{"formula": "RuTlF6", "sg": "R-3, rhombohedral", "case": "point defect Ti_{Ru}, substitution level 1/4", "xc": "r2SCAN+rVV10", "net spin magnetic moment per cell [μB]": 8, "maximum local spin moment [μB]": 1.762}
{"formula": "Pd2SnP", "sg": "Pnma", "case": "(100) surface, 13.8 Å film", "xc": "DFT-PBEsol", "density of states within about 0.2 eV of the Fermi energy [states/eV per atom]": 0.400}
{"formula": "Li3AlGa2O6", "sg": "Cm, monoclinic", "xc": "DFT-HSE06", "calculated min. direct gap [eV]": 2.844}
{"formula": "Ba5O4", "sg": "I4/m, tetragonal", "case": "(100) surface plane, 8.7 Å thick film", "xc": "r2SCAN+D3(BJ)", "work function Φ [eV]": 2.1}
{"formula": "Fe4CoPt2Ni", "sg": "P4mm, tetragonal", "case": "(110) surface plane, 3.8 Å thick film", "xc": "DFT-PBEsol", "density of states within about 0.2 eV of the Fermi energy [states/eV per atom]": 0.961, "degree of spin polarisation around E_F [%]": -52.45, "maximum local spin moment [μB]": 3.086}
{"formula": "Ti2Ni3Cu", "sg": "P-3m1, trigonal", "case": "(11-20) surface plane, 4.1 Å thick film", "xc": "optB86b-vdW", "work function Φ [eV]": 4.4}
{"formula": "Ba4GeP", "sg": "P4/mmm, tetragonal", "case": "neutral point defect V_{P}, 24-site supercell", "xc": "r2SCAN+SOC", "remark": "doubtful: the average over energy may be far from the value at the Fermi level itself, and can even change the other way", "density of states within about 0.4 eV of the Fermi energy [states/eV per atom]": 0.633}
{"formula": "Sc2HfIn", "sg": "P4/mmm, tetragonal", "case": "point defect Zr_{Sc}, substitution level 1/16", "xc": "DFT-r2SCAN", "ΔE_sub [eV]": 0.2}
{"formula": "Rb2CuVS4", "sg": "Fddd, orthorhombic", "case": "(010) surface plane, 9.9 Å thick film", "xc": "DFT-HSE06", "surface energy [J m⁻²]": 0.3}
{"formula": "Sc4TiSb5", "sg": "I4/mmm", "xc": "DFT-PBEsol", "bulk modulus K [GPa]": 76}
{"formula": "HfTe", "sg": "P4/nmm, tetragonal", "case": "two-dimensional (2D) nanosheet, 3 ML", "xc": "r2SCAN+D3(BJ)", "work function Φ [eV]": 3.4}
{"formula": "Hf3ZrTi2N6", "sg": "P1", "xc": "DFT-PBEsol", "density of states within about 0.4 eV of the Fermi energy [states/eV per atom]": 0.362}
{"formula": "Hf6FeNi", "sg": "I4/mmm, tetragonal", "case": "(100) surface plane, 6.7 Å thick film", "xc": "DFT-HSE06", "density of states within about 0.2 eV of the Fermi energy [states/eV per atom]": 0.740}
{"formula": "SrInP", "sg": "P4/nmm, tetragonal", "case": "(110) surface plane, 9.1 Å thick film", "xc": "TASK", "work function Φ [eV]": 3.5}
{"formula": "YMoN3", "sg": "P2_1/m, monoclinic", "case": "(010) surface plane, 5.4 Å thick film", "xc": "DFT-r2SCAN", "E_vac − E_CBM [eV]": 2.9}
{"formula": "cesium hydride", "sg": "P6_3/mmc, hexagonal", "case": "(10-10) surface plane, 18.6 Å thick film", "xc": "SCAN+rVV10", "valence band maximum below the vacuum level [eV]": 2.3}